Simulation summary

* Si at the coincidence interface of Cu(111) with β-Si3N4(0001), one solute atom per 0.50 nm², matched at 9:1 surface cells, rotated by 0°, Si3N4 strained by -0.3% and -0.3%: DFT (r2SCAN) (remark: this method missed its lab check; an idealized interface, with no sites tried inside the Si3N4; the conductor would break within itself first; the fracture surfaces are metastable) Rice-Wang change in work of separation per solute atom, solute on the Cu fracture surface (negative if embrittling) -0.16 eV, change in work of separation per area for cleavage that leaves the solute on copper -0.05 J/m^2
* silylated SiO2 (α-cristobalite, (101) face) with 2.4 –OSi(CH₃)₃ and 2.4 residual OH per nm², F atom (bonded to Si of the surface) of reacted XeF2 (split into Xe (with no bond to the surface), F (on Si) and CH3F (with CH3 from the slab, with no bond to the surface)), surface coverage 0.61 nm⁻²: PBEsol ΔSCF on r²SCAN+rVV10 geometries (remark: not checked against measurements; one of several forms of this termination; other products may be lower) F 1s CLS vs. Xe-bonded F in gas-phase XeF2 -0.30 eV